Calculated properties

| Formula | Case | Method | Remark | Enthalpy at 298 K relative to the separated reactants [kJ/mol] |
|---|---|---|---|---|
| product complex of the gas-phase ligand exchange Cu(acac)2 + SiH2Cl2 → CuH(acac) + SiHCl2OC(CH3)(CHC(CH3)(O)) | doublet; acac: acetylacetonate | ωB97M-V//ωB97X-D3(BJ) | not checked against measurements | 5.0 |
| reactant-side complex (Si(OCH3)3(CH2CH2CH3) + SiH3OH → Si(OCH3)2(OSiH3)(CH2CH2CH3) + CH3OH, gas phase) | singlet; second reactant: a molecular model of a lone silanol, in its smallest model; surface modeled: silica | ωB97M-V//ωB97X-D3(BJ) | not checked against measurements | -33.3 |
| complex between the products Si(OH)(OSiH3)3 and CH3OC(CH3)O of the gas-phase reaction of CH3C(O)OH with Si(OCH3)(OSiH3)3 | singlet; second reactant: a molecular model of a methoxy group; surface modeled: silica | PW6B95-D3(BJ)//ωB97X-D3(BJ) | not checked against measurements | -52.0 |
| reactant-side complex (gas-phase ligand exchange, SiCl(CH3)3 + AlCl3 → SiCl2(CH3)2 + Al(CH3)Cl2) | spin multiplicity 1 | r²SCAN-D4//ωB97X-D3(BJ) | not checked against measurements | -68.5 |
| ligand-transfer intermediate in the gas-phase reaction AlH(CH3)2 + Zn(C2H5)2 → Al(C2H5)(CH3)2 + ZnH(C2H5) | singlet state, after bond formation but before bond cleavage | r²SCAN-D4//ωB97X-D3(BJ) | not checked against measurements | -97.1 |
| reactant-side complex along the gas-phase abstraction path from NbF5 + SiH3 to NbF4 + SiH3F | S = 1/2 | r²SCAN-D4//ωB97X-D3(BJ) | not checked against measurements | -20.2 |
| intermediate in the addition MoO2Cl2(g) + BH3(g) → MoH(O)(BH2O)Cl2(g) | singlet state, after bond formation but before bond cleavage | r²SCAN-D4//ωB97X-D3(BJ) | not checked against measurements | -89.9 |
| reactant-side complex (MoO2Br2 + HOSiH2OSiH2OH → MoO2(OSiH2OSiH2OH)Br + HBr, gas phase) | singlet; path: proton relay through the neighboring OH; second reactant: a molecular model of a pair of neighbouring silanols; surface modeled: silica | PW6B95-D3(BJ)//ωB97X-D3(BJ) | not checked against measurements | -69.7 |
| the reactant complex of the gas-phase ligand exchange RuF5 + SiH2Cl2 → RuClF4 + SiH2ClF | quartet | ωB97M-V//ωB97X-D3(BJ) | not checked against measurements | -85.7 |
| reactant-side complex (WF6 + Si(NH2)3 → WF5 + SiF(NH2)3, gas phase) | doublet; second reactant: a molecular model of a K centre, which is a threefold Si with an unpaired electron; surface modeled: silicon nitride | PBE0-D3(BJ)//ωB97X-D3(BJ) | not checked against measurements; strong spin-orbit coupling is left out | -11.7 |
| an intermediate of the gas-phase ligand exchange Ta(CH3)3Cl2 + BH3 → TaH(CH3)2Cl2 + BH2CH3 | singlet, with both the old and the new bonds | PBE0-D3(BJ)//ωB97X-D3(BJ) | not checked against measurements | -90.6 |
| product complex of the gas-phase silylation Cu(dmap)2 + SiH4 → Cu(SiH3)(dmap) + Hdmap | doublet; Hdmap: 1-dimethylamino-2-propanol, dmap: 1-dimethylamino-2-propoxide | r²SCAN-D4//ωB97X-D3(BJ) | not checked against measurements | 21.3 |
| reactant complex of the gas-phase reaction Ru(chd)(CO)2 + Si(NH2)4 → RuH(NHSi(NH2)3)(chd)(CO)2 | singlet; second reactant: a molecular model of an amino group; surface modeled: silicon nitride; chd: 1,3-cyclohexadiene | PW6B95-D3(BJ)//ωB97X-D3(BJ) | not checked against measurements | -99.1 |
| reactant complex of the gas-phase reaction Si(CH3)3(N(CH3)2) + Si(OH)2(OSiH3)2 → Si(CH3)3(OSi(OH)(OSiH3)2) + HN(CH3)2 | singlet; second reactant: a molecular model of a geminal silanol; surface modeled: silica | ωB97M-V//ωB97X-D3(BJ) | not checked against measurements | -48.7 |
| reactant complex of the gas-phase reaction MoH2Cp2 + Si(OH)4 → MoH2(OSi(OH)3)Cp + CpH | singlet; second reactant: a molecular model of a silanol, in a model with no Si-H; surface modeled: silica | PBE0-D3(BJ)//ωB97X-D3(BJ) | not checked against measurements | -40.6 |
| product complex for the gas-phase protonolysis reaction Pt(CH2CHCH2)2 + CH3OH → Pt(CH2CHCH2)(CH3O) + CH3CHCH2 | spin multiplicity 1 | ωB97M-V//ωB97X-D3(BJ) | not checked against measurements | -9.3 |
| pre-reactive complex for the protonolysis reaction MoO2F2 + HCOOH → MoO2(HCOO)F + HF in the gas phase | spin multiplicity 1 | PW6B95-D3(BJ)//ωB97X-D3(BJ) | not checked against measurements | -57.2 |
| reactant-complex minimum on the gas-phase potential energy surface for the oxidative addition Ru(CO)4 + SiH2Cl2 → RuH(SiHCl2)(CO)4 | spin multiplicity 1 | PW6B95-D3(BJ)//ωB97X-D3(BJ) | not checked against measurements | -24.7 |
| reactant-complex minimum on the gas-phase potential energy surface for the oxidative addition RhCl(CO) + HCl → RhHCl2(CO) | 2S+1 = 3 | r²SCAN-D4//ωB97X-D3(BJ) | not checked against measurements | -50.0 |
| ligand-transfer intermediate in the gas-phase reaction ScBr3 + AlH(CH3)2 → ScHBr2 + Al(CH3)2Br | singlet state, after bond formation but before bond cleavage | PBE0-D3(BJ)//ωB97X-D3(BJ) | not checked against measurements | -157.6 |
| reactant complex of the gas-phase reaction Ru(chd)(CO)2 + SiH3NHSiH3 → RuH(N(SiH3)2)(chd)(CO)2 | singlet; second reactant: a molecular model of an imide bridge; surface modeled: silicon nitride; chd: 1,3-cyclohexadiene | PW6B95-D3(BJ)//ωB97X-D3(BJ) | not checked against measurements | -111.1 |
| reactant complex of the gas-phase abstraction Rh(EtCp)(chd) + H → Rh(cyclo[C(CH2CH2)CHCHCHCH])(chd) + H2 | doublet; chd: 1,3-cyclohexadiene | PBE0-D3(BJ)//ωB97X-D3(BJ) | not checked against measurements | -108.6 |
| reactant-side complex (gas-phase insertion, NbI5 + SiH2 → Nb(SiH2I)I4) | spin multiplicity 1 | PBE0-D3(BJ)//ωB97X-D3(BJ) | not checked against measurements | -150.5 |
| ligand-transfer intermediate in the gas-phase reaction IrF6 + BH3 → IrHF5 + BH2F | quartet, whose only reacting bonds are the old Ir-F and the new B-F | PBE0-D3(BJ)//ωB97X-D3(BJ) | not checked against measurements; strong spin-orbit coupling is left out | -62.8 |